Simulation summary

At the PBEsol level, the (11-20) surface of MgZnO2 (space group P3m1) (6.5 Å film) shows an EA of 3.6 eV.
At the rev-vdW-DF2 level, a niobium dopant on a molybdenum site in WMoSTe3 (space group P3m1, #156) (1 out of 4) (remark: doubtful: the moment doesn't fit the electron count, so bands are partly filled on this k-mesh) shows a M_tot per cell of 0.593 μ_B and a largest local magnetic moment (spin contribution) of 0.082 μ_B.
According to LDA, In3PAs2 (space group Imm2, #44) has a bulk elastic modulus of 64 GPa.
At the MACE-MPA-0 (machine-learned potential) level, a (110) slab of La2CuSi (space group P4/mmm, #123) (5.1 Å slab) shows a surface energy of 0.6 J m⁻².